Simulation summary

formula  symmetry  method  remark  result
Ba2CrN3  P-1  r2SCAN  -  gap slope with pressure -8.3 meV/GPa; calculated gap slope with log volume 0.67 eV; calculated least direct gap slope with log volume 0.48 eV; hydrostatic bulk modulus 80.0 GPa
Hf9InAl2  P4/mmm  r2SCAN  -  wavelength (dip in reflectance) 690 nm; reflectance (dip in reflectance) 56 %
AlHBr4  C2/c  r²SCAN+rVV10 shifted to the HSE06 gap  -  refractive index at long wavelengths 1.84; electronic permittivity 3.37; refractive index at 589 nm 1.87; birefringence at long wavelengths 0.204; birefringence at 589 nm 0.222; Abbe number 32
Y3Ag4SnS8  R-3m  r2SCAN  -  elastic constant (C11) 128 GPa; elastic constant (C12) 57.5 GPa; elastic constant (C13) 50.1 GPa; elastic constant (C33) 83.1 GPa; elastic constant (C44) 10.8 GPa; elastic constant (C14) 2.2 GPa
La6Ag3Zn  P2_1/m  r2SCAN  -  plasma frequency 1.55 eV; rms Fermi velocity 1.63 ×10⁵ m/s; resistivity times mean free path 36.5 ×10⁻¹⁶ Ω m²; lowest plasma frequency 1.36 eV; highest plasma frequency 1.80 eV; resistivity times mean free path along best axis 28.0 ×10⁻¹⁶ Ω m²
K3O(NO2)  I4cm  r²SCAN shifted to the HSE06 gap  -  refractive index at 589 nm (across c) 1.18; refractive index at 589 nm (along c) 1.50
Ta3SiC2  P6_3/mmc  r2SCAN  -  mean Bader basin volume (Ta) 12.1 Å³; mean Bader basin volume (Si) 17.8 Å³; mean Bader basin volume (C) 11.3 Å³
SrMg2PtAu  I4mm  r2SCAN  -  absorption of a small sphere in water (400 to 700 nm) 28 μm²/μm³; absorption of a small sphere in water (700 to 1350 nm) 5.9 μm²/μm³
Ag3Zn2Al2  P-1  r2SCAN  metallic, and in good metals electrons carry most of the heat  bulk over shear modulus 2.91; longitudinal sound speed 4.37 km/s; transverse sound speed 2.12 km/s; mean sound speed 2.38 km/s; Debye temperature 282 K; minimum lattice thermal conductivity 0.76 W/(m K)
YAgInSn  Pmmm  r2SCAN  -  quadrupole coupling size (In) 199 MHz; highest NQR line (In) 32.1 MHz; field gradient Vzz (Sn) 23.3 ×10²¹ V/m²; field gradient's asymmetry (Sn) 0.30
Ag2SeO4  I-42m  r2SCAN  -  hole mass (in the ab plane) 0.78 m_e; hole mass (along c) 3.7 m_e
Pd6AgSb  P4/mmm  r2SCAN  -  bulk modulus 161 GPa